formula & symmetry & case & measured & theory & remark & result \\
\hline
intermetallic CaCu$_{12}$ & C2/m & neutral vacancy on the copper sublattice (site 2 of 3), 26-atom cell, Ca-rich & - & PBEsol & - & E$_{form}$ 0.94 eV \\
K$_3$BAs$_2$ & C2/c & sulfur dopant on an arsenic site, 1 in 8 & - & r²SCAN & - & calculated largest gap near E$_F$ 0.988 eV; calculated electronic gap between occupied and empty levels 0.598 eV \\
intermetallic Pd$_3$Cu & P6$_3$/mmc & (10-10) surface plane, 9.3 Å film & - & r²SCAN & - & mean NN distance 2.639 Å; separation of the film's two opposite outermost atomic planes 7.445 Å; shortest interatomic distance 2.617 Å \\
Ag$_{10}$Zn$_2$AsP & I4/mmm & - & - & r²SCAN & - & density 8.724 g/cm³; mean NN distance 2.677 Å; lattice parameter a 6.137 Å; c-axis length 13.30 Å; average distance from P to its 8 nearest neighbors 2.615 Å; average distance from As to its 8 nearest neighbors 2.694 Å \\
PtCu3 & Pm-3m & Y substituting for Pt, 1 in 8 & - & HSE06 & - & substitution energy E$_{sub}$ 0.79 eV \\
cobalt hafnium silicide (Co$_2$Hf$_3$Si$_4$) & C2/m & (110) surface plane, 7.1 Å film & - & r²SCAN & - & mean NN distance 2.347 Å; separation of the film's two opposite outermost atomic planes 5.858 Å; shortest interatomic distance 2.161 Å \\
2H ε-GaSe & - & magnesium dopant on a selenium site (site 2 of 2), 1 in 16 & - & r2SCAN+rVV10+SOC & doubtful: it includes the strain energy of another functional's geometry & substitution energy E$_{sub}$ 2.92 eV \\
orthorhombic perovskite YScO$_3$ & - & lanthanum dopant on a scandium site, 12.5% La & - & HSE06 & - & lattice parameter a 5.739 Å; b-axis length 8.096 Å; c-axis length 5.453 Å; ⟨d$_{NN}$⟩ (dopant site, 6-fold coordination) 2.322 Å; relative change in volume per atom 3.860 % \\
magnesium gallium telluride (MgGa$_2$Te$_4$) & I-4 & - & - & sX-LDA & - & calculated largest gap near E$_F$ 1.925 eV; calculated electronic gap between occupied and empty levels 1.925 eV \\
intermetallic Pd$_2$Sn$_3$ & P6$_3$/mmc & (0001) surface plane, 6.5 Å film & - & HSE06 & doubtful & vacuum work function 3.82 eV \\
rubidium magnesium cadmium fluoride (Rb$_2$MgCdF$_6$) & P4/mmm & oxygen dopant on a fluorine site (next to 2 Cd), 1 in 18 & - & HSE06 & - & substitution energy E$_{sub}$ 3.87 eV \\
BiSO$_3$F & P2$_1$/m & - & - & PBEsol & - & hole eff. mass (directional harmonic avg.) 1.068 m_0 \\
magnesium silver gallium selenide (Mg$_2$AgGaSe$_4$) & I-42m & - & - & HSE06 & - & calculated energy gap 2.47 eV \\
cadmium mercury sulfide (CdHg$_2$S$_3$) & Imm2 & (100) surface plane, 6.2 Å film & - & r²SCAN & - & electron affinity χ 4.43 eV \\
chromium carbide (Cr$_3$C$_2$) & Cmcm & (110) surface plane, 5.3 Å film & bulk Cr3C2 (Pnma): band gap = 0 eV (metallic, no gap) & r²SCAN & - & calculated energy gap 0.00 eV \\
monoclinic CePd₂Al₇In & Cm & - & - & PBEsol & - & density 5.511 g/cm³; mean NN distance 2.579 Å; lattice parameter a 11.63 Å; b-axis length 4.427 Å; c-axis length 9.153 Å; angle between the a and c axes of the conventional cell 122.9 deg \\